Within TM, Ba2Sr4N3H3 [C2/m] is found to have a computed electronic band gap of 1.69 eV.
Within SCAN, a (11-20) slab of PbSnTe2 [R-3m] (t_film = 11.2 Å) is found to have an E_vac − E_CBM of 4.34 eV.
Within PBEsol, the (101) surface of Cs2SCl4Br2 [I4/mmm] (11.9 Å film) is found to have a γ_surf of 0.08 J/m2.
Na substituting for Hf in HfZrSn [P31m] (1 in 9) was studied in PET-OMat-S (machine-learned potential), where its energy of substitution equals 1.35 eV.
Within r2SCAN, substitutional barium on the calcium site in Ca2PtNi3 [R-3m] (1 in every 8 substituted) is found to have an energy of substitution of 1.19 eV.
A (001) slab of AuSn [Pnma] (t_film = 8.3 Å) was studied in HSE06 (remark: doubtful: it includes the strain energy of another functional's geometry), where its γ_surf equals 0.51 J/m2.
Within PET-MAD-S 1.6 (machine-learned potential), Ca2TeCl2 [P-3m1] is found to have an E_f of -2.41 eV per atom.
Neutral interstitial gold in Sr2Au3Bi [Fmmm] (cell size N_atoms = 36) was studied in r²SCAN+D3(BJ)-ATM, where its DOS near EF (about ±0.4 eV) equals 0.279 states/eV per atom.
Within LC-ωPBE, pyrite platinum pernitride is found to have a computed width of the largest electronic gap close to EF of 7.224 eV and a computed highest occupied to lowest unoccupied eigenvalue gap of 7.224 eV.
Substitutional gallium on the zinc site (site 2 of 2) in ordered Hg0.5Zn0.5Te [P2] (1 in every 6 substituted) was studied in MACE-MPA-0 (machine-learned potential), where its energy of substitution equals 0.65 eV.
Mg8SiGe3O16 [Pm] was studied in OFR2 (remark: doubtful: it includes the strain energy of another functional's geometry), where its mixing energy relative to Mg2SiO4 and Mg2GeO4 in the Pnma structure equals 2.204 meV/atom.
Within PBEsol, Lu substituting for Cr in Cr [Im-3m] (1 in 32) is found to have a DOS near EF (about ±0.4 eV) of 0.740 states/eV per atom.
Within r2SCAN, a neutral missing aluminum atom (site 1 of 2) in La3Al4Si6 [P-3m1] (cell size N_atoms = 52) is found to have a mean outward displacement of first-shell atoms from the defect site of -0.024 Å and a max. displacement of host atoms of 0.136 Å.
Mg3PdAl3Sn2 [P-62m] was studied in HSE06, where its bulk modulus B0 equals 68 GPa.
A slab cut parallel to the (100) plane of BaMgAu2Zn (thickness of about 9 Å, with substitution of the outermost Au by Ag) was studied in HSE06, where its DOS near EF (about ±0.2 eV) equals 0.450 states/eV per atom.
Within vdW-DF3-opt1, substitutional yttrium on the indium site in wolframite indium tantalate (1 in every 4 substituted) is found to have a computed width of the largest electronic gap close to EF of 3.670 eV and a computed highest occupied to lowest unoccupied eigenvalue gap of 3.670 eV.
A (110) slab of Sr2HgGe [Fm-3m] (t_film = 8.2 Å) was studied in r2SCAN, where its ⟨dNN⟩ equals 3.327 Å, its extent of the slab's atomic coordinates along the surface normal equals 5.522 Å and its shortest interatomic contact equals 3.299 Å.
Within HSE06, a slab cut parallel to the (100) plane of BaFeSi3 (~8 Å thick, indexed on the ordered crystal's axes, outermost Fe replaced by Co) is found to have a DOS near EF (about ±0.2 eV) of 0.380 states/eV per atom.
A neutral missing nickel atom in CaIrNi [C2/m] (cell size N_atoms = 36) was studied in PBEsol, where its DOS near EF (about ±0.4 eV) equals 0.726 states/eV per atom.
A (001) slab of LaZrCu [Cmcm] (t_film = 12.3 Å) was studied in r²SCAN+D3(BJ), where its DOS near EF (about ±0.2 eV) equals 1.060 states/eV per atom.
Within PBEsol, substitutional zinc on the indium site in antiperovskite Ni3InN (1 in every 8 substituted) is found to have an energy of substitution of -0.22 eV.
Within HSE06, the (100) surface of Li2MgTiO4 [I-4m2] (10.1 Å film) is found to have a ⟨dNN⟩ of 1.950 Å, an extent of the slab's atomic coordinates along the surface normal of 8.746 Å and a shortest interatomic contact of 1.844 Å.
InGa7Al2As2Sb8 [Pm] was studied in r2SCAN, where its mean In–neighbor distance (4 nearest neighbors) equals 2.770 Å and its mean Ga–neighbor distance (4 nearest neighbors) equals 2.636 Å.
Within r²SCAN+SOC, a neutral silicon-on-carbon antisite defect (site 3 of 3) in Mo4C3Si [Pmm2] (32 atoms per supercell, pure elements as reference) (remark: doubtful: it includes the strain energy of another functional's geometry) is found to have an E_form of 0.54 eV.
A (100) film of SrAu4ZnIn (about 7 Å thick, with Ag for the outermost Au) was studied in HISS, where its computed electronic band gap equals 0.00 eV.
A neutral zinc-on-cadmium antisite defect (next to 4 S) in Cd2Zn5S6Se [R3m] (cell size N_atoms = 42) was studied in HSE06, where its computed width of the largest electronic gap close to EF equals 1.752 eV and its computed highest occupied to lowest unoccupied eigenvalue gap equals 1.752 eV.
Substitutional sulfur on the selenium site in La5GaSe4 [I4/m] (1 in every 12 substituted) was studied in r2SCAN, where its DOS near EF (about ±0.4 eV) equals 0.451 states/eV per atom.
A free-standing 2D crystal of ordered MoS1.5Te0.5 [Pmc2_1] (1L) was studied in r²SCAN+rVV10 (remark: doubtful), where its E_vac − E_CBM equals 4.73 eV.
A (110) slab of MnFe3Ni2 [P4mm] (t_film = 4.0 Å) was studied in r2SCAN, where its net magnetic moment μ equals 2.51 Bohr magnetons per atom.
Mn substituting for Ir in CaMg4Ir [Pmma] (1 in 4) was studied in r²SCAN+rVV10, where its DOS near EF (about ±0.4 eV) equals 0.519 states/eV per atom, its spin polarization near the Fermi level equals -5.87 %, its cell spin magnetic moment equals 3.559 μ_B and its max. atomic spin moment ms equals 4.132 μ_B.
Within optB86b-vdW, Hf2AlN MAX phase is found to have a DOS near EF (about ±0.2 eV) of 0.349 states/eV per atom.
Within PBEsol, a (100) slab of ZrMn2B2 [I4/mmm] (t_film = 8.4 Å) is found to have a work function φ of 4.40 eV.